Formula  Symmetry  Case  Functional  Work function [eV]
Ag3Au2Sn  R32  (01-12) surface  r²SCAN  4.57
(121)-oriented Pr2Ni3Ge5 surface  Ibam, no. 72  non-spin-polarized  r²SCAN  3.07
(001)-oriented Li3MgZn surface  Cmcm, no. 63  -  r²SCAN  3.24
(110)-oriented MgZnGa2 surface  P4/mmm, no. 123  -  r²SCAN  4.08
(211)-oriented CaMg4Sn2 surface  P42/mnm, no. 136  -  r²SCAN  3.72
(31-1)-oriented Ti2V2C3 surface  C2/m, no. 12  -  r²SCAN  4.14
(10-10)-oriented SmRhSn surface  P-62m, no. 189  -  r²SCAN  3.28
Ni2B  Pnma  (112) surface, no spin  r²SCAN  5.06
Ta3Si  P42/n  (210) surface  r²SCAN  3.84
Sc6AsS3  P21/m  (100) surface  r²SCAN  3.14
Fe4CoAl2  R-3m  (01-15) surface  r²SCAN  3.92
(001)-oriented Sm2PbTe surface  I41/amd, no. 141  -  r2SCAN+rVV10  3.78
Ca5GeSi2  I4/mcm  (001) surface  PBEsol  3.86
(001)-oriented TaNbSe surface  P4/nmm, no. 129  -  r2SCAN+rVV10  3.97
(011)-oriented NiPtGe2 surface  P21/m, no. 11  non-spin-polarized  r²SCAN  4.79
(221)-oriented CaPb3 surface  Pm-3m, no. 221  -  r²SCAN  3.52